First-principles data

At the PBE, from the optical spectrum level, ThPt2Al2 (I4/mmm) (wavelength: 633, thickness: 10) shows a plasma frequency of the conduction electrons of 5.43 eV.
At the LDA against the same structure level, tetragonal RhSn2 (#140) (compare: structure) shows a ΔE (LDA) relative to the lower-lying structure reported for this attempt of -5 meV/atom.
According to r2SCAN, from the optical spectrum, Li2CuAl (F-43m) has a plasma frequency of the conduction electrons of 7.93 eV.
According to DFT-PBEsol, K2TlAsS3 (P213) has a heat of formation of -0.7 eV atom⁻¹.
At the DFT (r2SCAN) level, Ba9V2O8(PO4)4 (P-3m1) shows a magnetization M of 0.0 μB per atom.
According to r2SCAN+rVV10, trigonal Pt2ZrSe6 (#162) has a volume per atom of 24 Å³/atom.
According to the Wannier-Mott model (on r2SCAN's masses and permittivity), LiCdAl3As4 (P63mc) has a Wannier-Mott exciton radius of 33.7 angstrom and an excitonic binding energy E_B from the Mott–Wannier model of 0.024 eV.
According to DFT (r2SCAN), monoclinic RbGaSe2 (#15) has a ρ_calc of 4.02 g/cc and an atomisation energy per atom of 3.28 eV atom⁻¹.
According to r2SCAN+rVV10, trigonal NaLi3N (#156) has a ρ_calc of 1.20 g/cc, an energy relative to the most stable decomposition products of 56 meV/atom, an atomisation energy per atom of 2.47 eV atom⁻¹ and an electronic DOS g(E_F) of 0.12 per eV per atom.
According to hybrid DFT (HSE06), tetragonal Li2TlLuO4 (#119) has a calculated band gap E_g of 1.6 eV.
According to G₀W₀@r2SCAN, Ba2SnSi2O8 (P4bm) has a smallest direct quasiparticle gap from G0W0 on top of r2SCAN of 5.69 eV and a smallest vertical gap minus band gap by single-shot GW on r2SCAN orbitals of 0.07 eV.
At the DFT (r2SCAN) level, TaFe2 (Fd-3m) shows a heat of formation of -0.1 eV atom⁻¹. Experimentally, TaFe2 (P63/mmc) has a formation enthalpy of -13.8 kcal/mol (298 K).